DFT results

SrSb3O6 (R-3), (11-23) surface
functional: GGA-PBEsol
surface energy per unit area: 0.04 J/m2

CdPbAg$_2$Te$_3$S (20-1) (Cm)
functional: r2SCAN+rVV10
surface energy per unit area: 0.37 J/m2

RbKSn2O3 (R-3m), (0001) surface
functional: r2SCAN+rVV10
surface energy per unit area: 0.38 J/m2

GaInN$_2$ (120) (Pmc2$_1$)
functional: r²SCAN
surface energy per unit area: 1.64 J/m2

IrBa$_2$O$_5$ (102) (Pnma)
functional: r²SCAN
surface energy per unit area: 0.73 J/m2

Zr6Co16Zn7 (Fm-3m), (100) surface
functional: r²SCAN
surface energy per unit area: 1.86 J/m2

Ru$_2$MgP (130) (Cmcm)
functional: r²SCAN
surface energy per unit area: 1.65 J/m2

Nb$_8$BaO$_{14}$ (101) (Pbam)
functional: r²SCAN
surface energy per unit area: 1.49 J/m2

monoclinic MoY$_2$O$_6$ (110)
functional: r²SCAN
surface energy per unit area: 0.90 J/m2

AlFe$_2$Er (11-24) (P6$_3$/mmc)
functional: r²SCAN
surface energy per unit area: 1.72 J/m2

Ga$_3$Mg$_5$K (041) (Cmcm)
functional: r²SCAN
surface energy per unit area: 0.60 J/m2

TaTi$_2$C (101) (C2/m)
functional: r²SCAN
surface energy per unit area: 2.04 J/m2

CdMg$_3$Te$_4$ (210) (P-43m)
functional: r²SCAN
surface energy per unit area: 0.43 J/m2

Ca$_2$Ba$_2$P$_2$O (001) (I4/mmm)
functional: r2SCAN+rVV10
surface energy per unit area: 0.44 J/m2

Ti$_2$LaN$_2$ (001) (Immm)
functional: r²SCAN
surface energy per unit area: 1.16 J/m2

germanium(IV) selenide (0001) (R-3m)
functional: r2SCAN+rVV10
surface energy per unit area: 0.16 J/m2

Mn6Fe2Co (Amm2), (111) surface
functional: r²SCAN
surface energy per unit area: 2.12 J/m2

gamma-Cu$_3$SbS$_3$ (011)
functional: r2SCAN+rVV10
remark: perhaps lowered by a distortion
surface energy per unit area: 0.56 J/m2

CuFeO3 (R-3), (2-1-13) surface
functional: r²SCAN
surface energy per unit area: 1.08 J/m2

In$_5$Pd$_2$Sc$_4$ (130) (Pbam)
functional: r²SCAN
surface energy per unit area: 1.19 J/m2

In$_4$Sc$_2$O$_9$ (0001) (P-3c1)
functional: r²SCAN
surface energy per unit area: 1.37 J/m2

RbNbO3 (P4mm), (001) surface
functional: r²SCAN
remark: may be polar
surface energy per unit area: 0.62 J/m2

Al$_2$ZnHf (021) (Cmcm)
functional: r²SCAN
surface energy per unit area: 1.43 J/m2

Sm3CuGeS7 (P63, #173), (10-10) surface
functional: r²SCAN
surface energy per unit area: 0.69 J/m2